Computed values

The (010) surface of beta-PtO2 (space group Pnnm) (ending in O over Pt) was studied in r²SCAN, where its scalar surface stress ½ Tr f (positive if tensile) equals 1.7 N/m.

the AgSc<sub>3</sub>N(101) surface (space group I4/mcm) (outermost layer a half layer of ScAg, subsurface Sc) was studied in r²SCAN, where its scalar surface stress ½ Tr f (positive if tensile) equals 0.8 N/m.

Within r²SCAN, the InIr<sub>2</sub>Ca<sub>2</sub>(101) surface (space group Immm) (outermost layer a half layer of In, subsurface Ca) is found to have a scalar surface stress ½ Tr f (positive if tensile) of 2.1 N/m.

Within r²SCAN, the Ga<sub>2</sub>Au<sub>2</sub>ZrSc(0001) surface (space group P-6m2) (outermost layer a half layer of Sc, subsurface Au) is found to have a scalar surface stress ½ Tr f (positive if tensile) of -0.8 N/m.

Within r²SCAN, the Mn<sub>2</sub>WB<sub>4</sub>(112) surface (space group Immm) (outermost layer B, subsurface MnB) is found to have a scalar surface stress ½ Tr f (positive if tensile) of 4.2 N/m.

the Co<sub>3</sub>Si(0001) surface (space group P6<sub>3</sub>/mmc) (outermost layer Co<sub>3</sub>Si, subsurface Co<sub>3</sub>Si) was studied in r²SCAN, where its scalar surface stress ½ Tr f (positive if tensile) equals 2.5 N/m.

Within r2SCAN+rVV10, the GaTlTe<sub>2</sub>(110) surface (space group I4/mcm) (outermost layer a half layer of Tl, subsurface Te) is found to have a scalar surface stress ½ Tr f (positive if tensile) of 0.2 N/m.

the V<sub>3</sub>GaO<sub>8</sub>(010) surface (space group Cm) (outermost layer V3GaO8, subsurface V3GaO8) was studied in r2SCAN+U, where its scalar surface stress ½ Tr f (positive if tensile) equals 1.7 N/m.

the La<sub>6</sub>P<sub>2</sub>Se<sub>3</sub>S(11-2) surface (space group C2/m) (outermost layer La<sub>6</sub>P<sub>2</sub>Se<sub>3</sub>S, subsurface La<sub>6</sub>P<sub>2</sub>Se<sub>3</sub>S) was studied in r2SCAN+rVV10, where its scalar surface stress ½ Tr f (positive if tensile) equals 1.1 N/m.

Within r²SCAN, the NaMnC<sub>3</sub>N<sub>3</sub>(01-12) surface (space group R-3) (outermost layer Na (out of NaC), subsurface N, C (out of NaC) and N) is found to have a scalar surface stress ½ Tr f (positive if tensile) of 0.2 N/m.

Within r²SCAN, the Zn<sub>2</sub>Co<sub>2</sub>La<sub>3</sub>(20-1) surface (space group C2/m) (outermost layer a half layer of La, subsurface LaZn) is found to have a scalar surface stress ½ Tr f (positive if tensile) of 0.7 N/m.

Within r2SCAN+rVV10, the (110) surface of TbSb (space group Fm-3m) (ending in half a plane of TbSb over TbSb) is found to have a scalar surface stress ½ Tr f (positive if tensile) of 0.6 N/m.